Simulation summary

strontium dialuminate (space group C2/c)
functional: r2SCAN
lattice thermal conductivity along the a axis at 600 K from the Boltzmann transport equation with r2SCAN: 3.90 W/mK
lattice thermal conductivity along the b axis at 600 K (BTE, r2SCAN): 3.83 W/mK
κ_L,c(600 K) from DFT (r2SCAN) + phonon BTE: 5.87 W/mK
MFP below which phonons contribute 50% of κ_lat at 600 K (r²SCAN, BTE): 18.8 nm
direction-averaged phonon thermal conductivity of the isotopically pure crystal at 600 K from the Boltzmann transport equation with r2SCAN: 4.56 W/mK
proportion of heat-carrying phonon scattering due to four-phonon interactions in an r2SCAN BTE calculation at 600 K: 10.8 %